Simulation summary

With rev-vdW-DF2, we obtain for the C(CC)CHCH(O)CHCH ring adsorbed on Ru(10-11) a shortest bond from adsorbate C to surface Ru of 2.06 Å, a shortest bond from adsorbate O to surface Ru of 2.07 Å, a longest C-C bond length within the adsorbate of 1.53 Å and a C-O bond length within the adsorbate of 1.45 Å.